Calculated properties

| compound | case | method | remark | ¹¹⁵In quadrupole coupling C_Q (eQV_zz/h) [MHz] |
|---|---|---|---|---|
| a-In-Zn-O (cation ratio In:Zn = 1:2) | In atom (bonded to 6 O at 2.12 to 2.53 Å), no defects, quench #3 | LAK on r2SCAN geometries | such values missed their lab check, which had only other elements; a learned potential made the glass | 159 |